Compound & Space group & Case & Theory & Result & measured \\
\hline
CoNiRuSi$_{6}$ & P3m1 & at 10 GPa & PBEsol & density of states within about 0.2 eV of the Fermi level 0.333 states/eV per atom & - \\
ordered InP$_{0.8}$As$_{0.2}$ & R3m & - & SevenNet-l3i5+D3(BJ) (machine-learned potential) & shear modulus (Hill average) 33.54 GPa; Young's modulus (Hill average) 86.01 GPa; elastic constant C11 115.0 GPa; elastic constant C12 44.96 GPa; elastic constant C13 39.51 GPa; elastic constant C33 114.4 GPa & - \\
Al3PAs2 & P3m1 & - & LDA & calculated smallest direct gap 2.040 eV & - \\
Fe7Co & Cmmm & - & MACE-MPA-0 (machine-learned potential) & volume 11.8 Å³ per atom & - \\
In6TeSe2S3 & Cm & -3.6% uniaxial strain along [100] & LDA & mean electron mass 0.08 electron masses & - \\
ordered W$_{0.75}$Mo$_{0.25}$Se$_{2}$ & Pmm2 & - & PBE0@PBE & calculated band gap 2.02 eV & - \\
NaZnHCl2 & Pmmm & at 20 GPa & HSE06@PBE & calculated band gap 3.38 eV & - \\
B3 MgSe & - & - & GW (G₀W₀@PBE) & calculated smallest direct gap 4.138 eV & band gap 4.05 eV (zinc blende, 300 K) \\
InMo & Pm-3m & - & MACE-MPA-0 (machine-learned potential) & volume 18.7 Å³ per atom & - \\
AuCu3-type In$_{3}$Y & Pm-3m & - & optB88-vdW & density of states within about 0.2 eV of the Fermi level 0.441 states/eV per atom; mean Fermi velocity 7.496 10⁵ m/s; shear modulus (Hill average) 23.70 GPa; Young's modulus (Hill average) 62.19 GPa; elastic constant C11 84.55 GPa; elastic constant C12 40.52 GPa & - \\
O$_{6}$Si$_{2}$Sn & C2 & - & PBEsol & shear modulus (Hill average) 22.23 GPa; Young's modulus (Hill average) 53.12 GPa; Poisson's ratio (Hill average) 0.195; longitudinal speed of sound in a polycrystal 4.070 km/s; transverse speed of sound in a polycrystal 2.506 km/s & - \\
BaO$_{2}$SV & Pmm2 & +1.5% uniaxial strain along [010] & PBE & density of states within about 0.2 eV of the Fermi level 0.423 states/eV per atom; spin polarisation near the Fermi level 87.64 %; largest spin moment on one atom 0.911 μB; uniaxial stress, positive in tension 0.881 GPa & - \\
PtSe$_{2}$Te$_{2}$Ti & P-3m1 & at 4 GPa & LDA & density of states within about 0.2 eV of the Fermi level 0.647 states/eV per atom; largest spin moment on one atom 0.000 μB & - \\
HfZrO4 & I41/a & +3% biaxial strain in the (001) plane & PET-OMat-S (machine-learned potential) & energy relative to the unstrained cell 33.20 meV/atom; mean in-plane stress, positive in tension 14.74 GPa & - \\
wurtzite BP & - & - & GW (G₀W₀@PBE) & calculated band gap 1.65 eV & BP (adamantine, F-43m): band gap 2.0 eV (300 K) \\
α-Si$_{2}$W & - & - & LDA (VWN) & density of states within about 0.2 eV of the Fermi level 0.085 states/eV per atom & - \\